Simulation summary

hybrid DFT (HSE06) predicts that the Fe–Zn complex (FeGa–ZnGa) in wurtzite gallium nitride (charge 0, spin 2, about C1 symmetry, nucleus: Ga with 4 N at 1.94 to 1.96 Å, 3.2 Å from the atom with the most spin) (remark: the isotropic part lacks core polarization) has a ⁶⁹Ga principal hyperfine coupling constant (smallest in magnitude) of 20.9 MHz, a middle principal value of A(⁶⁹Ga) by magnitude of 21.6 MHz and a principal value of A(⁶⁹Ga) with the greatest magnitude of 26.5 MHz.